Within Boltzmann equation in r2SCAN, with Ba's mass set to 39, KBa2GaO4 (Pnma) (temperature: 300, mass of: Ba, mass: 39.0) is found to have a Γ_4ph/Γ_total of heat-carrying phonons at 300 K (r2SCAN, BTE, mass of one element changed) of 16.6 %, a mean free path Λ50 at which the normalized cumulative κ_lat reaches 0.5 (r²SCAN BTE, one element's mass modified, T = 300 K) of 12.2 nm, a r2SCAN phonon thermal conductivity in the a direction at 300 K from Boltzmann transport theory with one element's mass artificially altered of 1.63 W/m-K, a phonon thermal conductivity along the b axis at T = 300 K from r²SCAN Boltzmann transport calculations with the mass of one atomic species modified of 1.81 W/m-K and a c-axis lattice thermal conductivity at 300 K from the Boltzmann transport equation in r2SCAN with the atomic mass of one element altered of 1.62 W/m-K.
MgZnSe2 (R3m) (temperature: 300, mass of: Zn, mass: 300.0) was studied in Boltzmann equation in r2SCAN+rVV10, with Zn's mass set to 300, where its Γ_4ph/Γ_total of heat-carrying phonons at 300 K (r2SCAN, BTE, mass of one element changed) equals 14.8 %, its mean free path Λ50 at which the normalized cumulative κ_lat reaches 0.5 (r²SCAN BTE, one element's mass modified, T = 300 K) equals 58.7 nm, its r2SCAN phonon thermal conductivity in the a direction at 300 K from Boltzmann transport theory with one element's mass artificially altered equals 7.49 W/m-K, its phonon thermal conductivity along the b axis at T = 300 K from r²SCAN Boltzmann transport calculations with the mass of one atomic species modified equals 7.49 W/m-K and its c-axis lattice thermal conductivity at 300 K from the Boltzmann transport equation in r2SCAN with the atomic mass of one element altered equals 2.66 W/m-K.